Relaxed structures from a DFT study of As on Ge's site at the Lomer edge dislocation in Ge (Fd-3m)

They can include metastable forms and reference structures, such as a clean host or a free molecule. Learned potentials proposed many of the starting structures, and made any amorphous part.

The defect in the dipole's cell (AsGe559, net moment 1 μB), relaxed in r2SCAN:
560
Lattice="19.962 -20.1924 -2.0262 19.9653 20.1924 1.9898 0 0 16.0607" pbc="T T T"
Ge 20.054 -18.033 -0.016
Ge 22.157 -16.589 -0.02
Ge 18.179 -16.543 -0.013
Ge 20.487 -12.271 -0.018
Ge 24.498 -12.27 -0.023
Ge 16.583 -12.215 -0.014
Ge 12.656 -12.093 -0.012
Ge 10.643 -10.769 -0.01
Ge 14.658 -10.769 -0.013
Ge 18.554 -10.796 -0.015
Ge 22.494 -10.821 -0.021
Ge 26.565 -10.846 -0.024
Ge 8.648 -6.777 -0.007
Ge 12.639 -6.776 -0.011
Ge 16.512 -6.612 -0.013
Ge 20.382 -6.495 -0.018
Ge 24.41 -6.456 -0.021
Ge 28.535 -6.307 -0.039
Ge 32.676 -6.304 -0.042
Ge 10.643 -5.476 -0.009
Ge 6.786 -5.267 -0.007
Ge 14.501 -5.267 -0.011
Ge 18.344 -5.058 -0.016
Ge 22.318 -5.034 -0.02
Ge 26.371 -4.952 -0.026
Ge 34.841 -4.951 -0.035
Ge 30.603 -4.8 -0.038
Ge 9.399 -1.312 -0.009
Ge 11.889 -1.312 -0.009
Ge 5.643 -0.821 -0.003
Ge 15.644 -0.82 -0.014
Ge 1.618 -0.744 0
Ge 19.67 -0.744 -0.016
Ge 23.704 -0.69 -0.018
Ge 37.513 -0.688 -0.033
Ge 27.788 -0.548 -0.027
Ge 33.432 -0.545 -0.034
Ge 19.689 -19.442 1.99
Ge 22.336 -15.155 1.988
Ge 18.359 -15.129 1.994
Ge 20.395 -13.696 1.991
Ge 24.425 -13.736 1.985
Ge 16.514 -13.587 1.994
Ge 10.643 -9.433 1.999
Ge 14.657 -9.43 1.995
Ge 18.553 -9.402 1.993
Ge 22.492 -9.37 1.988
Ge 26.565 -9.339 1.981
Ge 30.607 -9.324 1.975
Ge 8.632 -8.107 2
Ge 12.654 -8.106 1.997
Ge 16.581 -7.983 1.995
Ge 20.48 -7.922 1.99
Ge 24.491 -7.92 1.986
Ge 28.577 -7.817 1.977
Ge 10.644 -4.175 1.999
Ge 6.872 -3.906 2
Ge 14.417 -3.906 1.997
Ge 18.163 -3.641 1.991
Ge 22.142 -3.6 1.987
Ge 26.254 -3.492 1.983
Ge 34.962 -3.492 1.975
Ge 30.608 -3.225 1.956
Ge 8.872 -2.599 1.999
Ge 12.415 -2.601 1.998
Ge 5.197 -2.219 2.004
Ge 16.091 -2.218 1.993
Ge 20.037 -2.153 1.991
Ge 24.055 -2.109 1.987
Ge 37.16 -2.108 1.972
Ge 28.221 -1.965 1.974
Ge 32.994 -1.964 1.966
Ge 8.277 1.973 2.002
Ge 13.012 1.973 1.996
Ge 4.111 2.115 2.007
Ge 17.178 2.116 1.992
Ge 21.198 2.159 1.99
Ge 25.14 2.226 1.99
Ge 36.077 2.228 1.98
Ge 28.836 2.587 1.972
Ge 32.381 2.586 1.972
Ge 10.643 3.243 1.999
Ge 6.306 3.499 2.002
Ge 14.981 3.499 1.996
Ge 19.093 3.604 1.992
Ge 23.072 3.648 1.991
Ge 26.833 3.896 1.98
Ge 34.382 3.897 1.976
Ge 30.608 4.163 1.975
Ge 8.619 7.831 2
Ge 12.671 7.832 1.997
Ge 16.754 7.923 1.995
Ge 20.766 7.922 1.989
Ge 24.669 7.977 1.984
Ge 28.597 8.098 1.982
Ge 10.644 9.339 1.999
Ge 14.685 9.346 1.997
Ge 18.756 9.372 1.993
Ge 22.697 9.398 1.986
Ge 26.593 9.422 1.984
Ge 24.741 13.58 1.985
Ge 16.841 13.737 1.996
Ge 20.869 13.698 1.991
Ge 22.907 15.134 1.987
Ge 18.932 15.159 1.991
Ge 20.051 -18.034 3.997
Ge 22.155 -16.589 3.995
Ge 18.172 -16.55 3.997
Ge 20.488 -12.269 3.998
Ge 24.499 -12.268 3.992
Ge 16.581 -12.216 4.002
Ge 12.654 -12.095 4.004
Ge 10.643 -10.769 4.006
Ge 14.657 -10.77 4.002
Ge 18.554 -10.797 4
Ge 22.496 -10.82 3.995
Ge 26.567 -10.842 3.989
Ge 8.647 -6.776 4.008
Ge 12.639 -6.775 4.004
Ge 16.514 -6.612 4.002
Ge 20.387 -6.493 3.996
Ge 24.42 -6.451 3.992
Ge 28.554 -6.299 3.985
Ge 32.661 -6.299 3.982
Ge 10.643 -5.476 4.006
Ge 6.784 -5.267 4.008
Ge 14.503 -5.267 4.004
Ge 18.348 -5.058 3.999
Ge 22.326 -5.034 3.995
Ge 26.391 -4.954 3.989
Ge 34.822 -4.954 3.982
Ge 30.607 -4.766 3.974
Ge 9.398 -1.312 4.006
Ge 11.89 -1.312 4.006
Ge 5.64 -0.822 4.012
Ge 15.647 -0.82 4.001
Ge 1.611 -0.745 4.014
Ge 19.678 -0.745 3.998
Ge 23.717 -0.692 3.996
Ge 37.5 -0.691 3.98
Ge 27.823 -0.555 3.988
Ge 33.394 -0.555 3.98
Ge 7.867 0.556 4.01
Ge 13.42 0.557 4.003
Ge 3.765 0.696 4.014
Ge 17.521 0.697 3.999
Ge 21.561 0.75 3.996
Ge 25.593 0.824 3.993
Ge 35.623 0.824 3.981
Ge 29.361 1.307 3.985
Ge 31.855 1.307 3.985
Ge 10.645 4.78 4.007
Ge 6.437 4.962 4.01
Ge 14.852 4.962 4.003
Ge 18.916 5.038 3.999
Ge 22.894 5.062 3.998
Ge 26.748 5.26 3.987
Ge 34.469 5.26 3.983
Ge 30.609 5.466 3.984
Ge 8.593 6.313 4.008
Ge 12.694 6.313 4.005
Ge 16.825 6.456 4.003
Ge 20.857 6.497 3.999
Ge 24.736 6.606 3.991
Ge 28.612 6.766 3.989
Ge 32.604 6.767 3.985
Ge 18.759 10.823 4
Ge 22.699 10.791 3.994
Ge 26.595 10.762 3.992
Ge 14.687 10.854 4.002
Ge 24.671 12.21 3.992
Ge 16.76 12.273 4.002
Ge 20.771 12.271 3.997
Ge 12.673 12.376 4
Ge 19.111 16.593 3.998
Ge 23.09 16.551 3.996
Ge 21.215 18.039 3.996
Ge 19.689 -19.443 6.004
Ge 22.336 -15.155 6.002
Ge 18.358 -15.13 6.003
Ge 20.394 -13.697 6.002
Ge 24.425 -13.735 5.999
Ge 16.514 -13.587 6.009
Ge 10.643 -9.432 6.013
Ge 14.658 -9.429 6.01
Ge 18.554 -9.402 6.007
Ge 22.495 -9.367 6.002
Ge 26.568 -9.338 5.997
Ge 30.607 -9.326 5.994
Ge 8.631 -8.107 6.015
Ge 12.654 -8.106 6.012
Ge 16.582 -7.983 6.009
Ge 20.482 -7.921 6.004
Ge 24.495 -7.917 6
Ge 28.581 -7.818 5.995
Ge 10.643 -4.175 6.014
Ge 6.872 -3.906 6.015
Ge 14.417 -3.906 6.012
Ge 18.166 -3.641 6.006
Ge 22.146 -3.6 6.002
Ge 26.26 -3.493 5.998
Ge 34.956 -3.493 5.99
Ge 30.608 -3.233 5.996
Ge 8.872 -2.599 6.014
Ge 12.415 -2.601 6.013
Ge 5.195 -2.22 6.019
Ge 16.092 -2.218 6.008
Ge 20.041 -2.154 6.006
Ge 24.061 -2.111 6.002
Ge 37.154 -2.11 5.987
Ge 28.231 -1.969 5.997
Ge 32.984 -1.968 5.99
Ge 8.276 1.973 6.017
Ge 13.012 1.973 6.01
Ge 4.109 2.114 6.021
Ge 17.18 2.115 6.006
Ge 21.2 2.158 6.003
Ge 25.151 2.22 6
Ge 36.064 2.221 5.989
Ge 28.835 2.595 5.994
Ge 32.381 2.594 5.994
Ge 10.643 3.243 6.014
Ge 6.305 3.499 6.017
Ge 14.982 3.499 6.011
Ge 19.095 3.604 6.007
Ge 23.078 3.643 6.003
Ge 26.833 3.901 5.997
Ge 34.382 3.901 5.993
Ge 30.608 4.168 5.994
Ge 8.62 7.834 6.014
Ge 12.67 7.834 6.011
Ge 16.753 7.924 6.01
Ge 20.764 7.924 6.004
Ge 24.67 7.976 6
Ge 28.598 8.096 5.997
Ge 10.644 9.345 6.011
Ge 14.683 9.35 6.01
Ge 18.755 9.373 6.008
Ge 22.698 9.396 6.001
Ge 26.594 9.421 5.999
Ge 24.739 13.581 6
Ge 16.833 13.742 6.008
Ge 20.865 13.7 6.005
Ge 22.903 15.133 6.002
Ge 18.925 15.159 6.005
Ge 20.054 -18.033 8.011
Ge 22.157 -16.589 8.008
Ge 18.179 -16.543 8.009
Ge 20.486 -12.272 8.011
Ge 24.499 -12.268 8.007
Ge 16.582 -12.216 8.016
Ge 12.655 -12.093 8.019
Ge 10.643 -10.769 8.021
Ge 14.658 -10.769 8.017
Ge 18.554 -10.797 8.014
Ge 22.494 -10.821 8.008
Ge 26.567 -10.843 8.005
Ge 8.647 -6.776 8.023
Ge 12.639 -6.775 8.019
Ge 16.514 -6.612 8.017
Ge 20.387 -6.493 8.011
Ge 24.42 -6.451 8.007
Ge 28.554 -6.3 8.006
Ge 32.661 -6.3 8.003
Ge 10.643 -5.476 8.021
Ge 6.784 -5.267 8.023
Ge 14.503 -5.268 8.019
Ge 18.348 -5.058 8.014
Ge 22.326 -5.034 8.01
Ge 26.391 -4.955 8.006
Ge 34.823 -4.954 7.999
Ge 30.607 -4.768 8.016
Ge 9.399 -1.312 8.021
Ge 11.89 -1.312 8.021
Ge 5.64 -0.822 8.027
Ge 15.647 -0.821 8.015
Ge 1.61 -0.745 8.028
Ge 19.678 -0.745 8.013
Ge 23.717 -0.692 8.009
Ge 37.499 -0.691 7.994
Ge 27.822 -0.554 8.006
Ge 33.395 -0.554 7.999
Ge 7.867 0.556 8.024
Ge 13.42 0.557 8.018
Ge 3.765 0.696 8.028
Ge 17.522 0.697 8.014
Ge 21.561 0.75 8.01
Ge 25.593 0.824 8.008
Ge 35.624 0.825 7.997
Ge 29.361 1.307 8.003
Ge 31.855 1.307 8.002
Ge 10.645 4.781 8.021
Ge 6.438 4.963 8.024
Ge 14.851 4.963 8.017
Ge 18.916 5.038 8.013
Ge 22.893 5.062 8.007
Ge 26.748 5.259 8.007
Ge 34.468 5.26 8.002
Ge 30.609 5.465 8.005
Ge 8.594 6.314 8.022
Ge 12.694 6.315 8.019
Ge 16.825 6.457 8.016
Ge 20.857 6.496 8.01
Ge 24.737 6.605 8.007
Ge 28.612 6.766 8.005
Ge 32.604 6.767 8.002
Ge 18.757 10.825 8.015
Ge 22.698 10.792 8.008
Ge 26.594 10.762 8.006
Ge 14.685 10.855 8.018
Ge 24.67 12.21 8.007
Ge 16.756 12.275 8.016
Ge 20.769 12.272 8.011
Ge 12.67 12.374 8.019
Ge 19.107 16.593 8.013
Ge 23.087 16.551 8.011
Ge 21.211 18.039 8.011
Ge 19.698 -19.44 10.018
Ge 22.335 -15.156 10.017
Ge 18.358 -15.131 10.021
Ge 20.394 -13.698 10.019
Ge 24.424 -13.736 10.014
Ge 16.515 -13.587 10.024
Ge 10.643 -9.432 10.028
Ge 14.658 -9.429 10.025
Ge 18.553 -9.403 10.022
Ge 22.492 -9.371 10.015
Ge 26.565 -9.339 10.014
Ge 30.607 -9.325 10.012
Ge 8.632 -8.107 10.03
Ge 12.654 -8.106 10.026
Ge 16.581 -7.983 10.024
Ge 20.479 -7.922 10.019
Ge 24.49 -7.921 10.012
Ge 28.577 -7.817 10.014
Ge 10.644 -4.175 10.029
Ge 6.872 -3.906 10.03
Ge 14.417 -3.906 10.026
Ge 18.163 -3.641 10.021
Ge 22.141 -3.6 10.017
Ge 26.253 -3.492 10.013
Ge 34.962 -3.492 10.006
Ge 30.607 -3.223 10.03
Ge 8.873 -2.599 10.029
Ge 12.415 -2.601 10.028
Ge 5.197 -2.219 10.034
Ge 16.09 -2.218 10.023
Ge 20.037 -2.153 10.02
Ge 24.054 -2.109 10.017
Ge 37.159 -2.108 10.002
Ge 28.219 -1.964 10.019
Ge 32.994 -1.964 10.012
Ge 8.277 1.973 10.031
Ge 13.012 1.973 10.025
Ge 4.111 2.115 10.035
Ge 17.178 2.116 10.02
Ge 21.198 2.159 10.017
Ge 25.14 2.226 10.01
Ge 36.077 2.228 9.999
Ge 28.836 2.587 10.017
Ge 32.381 2.587 10.015
Ge 10.643 3.243 10.028
Ge 6.307 3.499 10.031
Ge 14.981 3.499 10.024
Ge 19.094 3.604 10.021
Ge 23.072 3.648 10.014
Ge 26.833 3.896 10.014
Ge 34.383 3.897 10.009
Ge 30.608 4.163 10.014
Ge 8.62 7.834 10.03
Ge 12.67 7.834 10.027
Ge 16.752 7.924 10.024
Ge 20.766 7.921 10.018
Ge 24.669 7.977 10.014
Ge 28.597 8.098 10.012
Ge 10.644 9.345 10.029
Ge 14.683 9.35 10.026
Ge 18.756 9.371 10.021
Ge 22.697 9.397 10.016
Ge 26.593 9.422 10.014
Ge 24.739 13.581 10.014
Ge 16.833 13.742 10.024
Ge 20.865 13.699 10.02
Ge 22.903 15.133 10.017
Ge 18.925 15.159 10.021
Ge 20.054 -18.034 12.027
Ge 22.157 -16.589 12.025
Ge 18.177 -16.546 12.028
Ge 20.487 -12.271 12.027
Ge 24.497 -12.27 12.021
Ge 16.583 -12.216 12.032
Ge 12.656 -12.093 12.034
Ge 10.643 -10.769 12.036
Ge 14.658 -10.769 12.033
Ge 18.554 -10.796 12.03
Ge 22.494 -10.821 12.023
Ge 26.564 -10.847 12.019
Ge 8.648 -6.777 12.038
Ge 12.639 -6.775 12.034
Ge 16.512 -6.612 12.032
Ge 20.382 -6.495 12.025
Ge 24.41 -6.457 12.019
Ge 28.537 -6.305 12.03
Ge 32.677 -6.305 12.029
Ge 10.643 -5.476 12.036
Ge 6.786 -5.267 12.038
Ge 14.502 -5.267 12.034
Ge 18.344 -5.058 12.029
Ge 22.318 -5.034 12.025
Ge 26.371 -4.954 12.021
Ge 34.842 -4.952 12.015
Ge 30.605 -4.794 12.029
Ge 9.399 -1.312 12.036
Ge 11.889 -1.312 12.036
Ge 5.643 -0.821 12.041
Ge 15.644 -0.82 12.03
Ge 1.618 -0.744 12.042
Ge 19.67 -0.744 12.027
Ge 23.704 -0.691 12.023
Ge 37.513 -0.688 12.007
Ge 27.787 -0.546 12.021
Ge 33.431 -0.544 12.012
Ge 7.869 0.557 12.039
Ge 13.418 0.557 12.032
Ge 3.77 0.697 12.043
Ge 17.517 0.698 12.028
Ge 21.553 0.751 12.024
Ge 25.574 0.834 12.017
Ge 35.644 0.836 12.005
Ge 29.359 1.293 12.025
Ge 31.858 1.294 12.024
Ge 10.644 4.78 12.036
Ge 6.437 4.961 12.039
Ge 14.852 4.961 12.032
Ge 18.917 5.038 12.028
Ge 22.894 5.06 12.024
Ge 26.747 5.26 12.02
Ge 34.47 5.26 12.016
Ge 30.609 5.469 12.018
Ge 8.593 6.313 12.037
Ge 12.694 6.313 12.034
Ge 16.825 6.456 12.031
Ge 20.857 6.495 12.027
Ge 24.736 6.606 12.022
Ge 28.611 6.767 12.02
Ge 32.606 6.768 12.016
Ge 18.76 10.822 12.028
Ge 22.699 10.791 12.023
Ge 26.594 10.762 12.021
Ge 14.686 10.854 12.035
Ge 24.671 12.21 12.022
Ge 16.76 12.272 12.029
Ge 20.771 12.271 12.026
Ge 12.672 12.376 12.038
Ge 19.111 16.593 12.028
Ge 23.09 16.551 12.025
Ge 21.214 18.039 12.026
Ge 19.698 -19.441 14.037
Ge 22.335 -15.156 14.033
Ge 18.358 -15.131 14.037
Ge 20.394 -13.698 14.034
Ge 24.424 -13.736 14.03
Ge 16.515 -13.586 14.04
Ge 10.644 -9.432 14.044
Ge 14.658 -9.429 14.04
Ge 18.553 -9.402 14.038
Ge 22.492 -9.37 14.032
Ge 26.56 -9.346 14.027
Ge 30.606 -9.334 14.024
Ge 8.632 -8.107 14.046
Ge 12.654 -8.106 14.042
Ge 16.581 -7.982 14.04
Ge 20.48 -7.921 14.035
Ge 24.49 -7.919 14.03
Ge 28.572 -7.834 14.024
Ge 10.644 -4.175 14.044
Ge 6.877 -3.906 14.046
Ge 14.412 -3.907 14.042
Ge 18.149 -3.641 14.036
Ge 22.108 -3.603 14.032
Ge 26.164 -3.501 14.028
Ge 35.05 -3.497 14.02
As 30.601 -3.21 14.029
Ge 8.875 -2.599 14.044
Ge 12.413 -2.6 14.043
Ge 5.205 -2.218 14.049
Ge 16.083 -2.217 14.039
Ge 20.018 -2.152 14.036
Ge 24.006 -2.109 14.033
Ge 37.21 -2.106 14.017
Ge 28.089 -1.969 14.027
Ge 33.128 -1.963 14.018
Ge 8.277 1.973 14.047
Ge 13.012 1.973 14.04
Ge 17.178 2.115 14.036
Ge 21.198 2.158 14.034
Ge 25.144 2.223 14.031
Ge 36.073 2.225 14.02
Ge 28.837 2.594 14.025
Ge 32.38 2.593 14.025
Ge 10.643 3.244 14.044
Ge 6.306 3.499 14.047
Ge 14.981 3.499 14.04
Ge 19.094 3.604 14.037
Ge 23.074 3.646 14.033
Ge 26.832 3.898 14.027
Ge 34.383 3.899 14.023
Ge 30.608 4.168 14.025
Ge 8.619 7.831 14.045
Ge 12.671 7.831 14.042
Ge 16.754 7.922 14.039
Ge 20.766 7.922 14.034
Ge 24.668 7.977 14.03
Ge 28.597 8.098 14.027
Ge 10.644 9.339 14.042
Ge 14.685 9.346 14.04
Ge 18.756 9.371 14.037
Ge 22.697 9.398 14.031
Ge 26.593 9.422 14.029
Ge 24.741 13.581 14.029
Ge 16.842 13.737 14.036
Ge 20.869 13.698 14.034
Ge 22.907 15.134 14.033
Ge 18.933 15.159 14.036
Ge 4.111 2.115 14.051
Ge 13.418 0.558 16.048
Ge 17.518 0.698 16.045
Ge 21.553 0.751 16.043
Ge 25.575 0.833 16.045
Ge 35.644 0.836 16.034
Ge 29.359 1.292 16.025
Ge 31.859 1.292 16.024
Ge 14.852 4.961 16.048
Ge 18.917 5.037 16.044
Ge 22.894 5.061 16.041
Ge 26.747 5.26 16.035
Ge 34.47 5.26 16.031
Ge 30.609 5.47 16.032
Ge 16.825 6.456 16.047
Ge 20.857 6.495 16.043
Ge 24.736 6.606 16.037
Ge 28.611 6.767 16.035
Ge 32.606 6.768 16.031
Ge 14.692 10.847 16.048
Ge 18.76 10.822 16.045
Ge 22.698 10.792 16.039
Ge 26.594 10.762 16.037
Ge 24.671 12.21 16.037
Ge 16.76 12.274 16.046
Ge 20.77 12.272 16.042
Ge 19.145 16.591 16.044
Ge 23.103 16.551 16.041
Ge 21.234 18.041 16.041
Ge 7.869 0.557 16.055
Ge 3.77 0.697 16.06
Ge 10.645 4.779 16.052
Ge 6.437 4.961 16.055
Ge 8.593 6.312 16.053
Ge 12.694 6.313 16.05
Ge 12.676 12.359 16.05
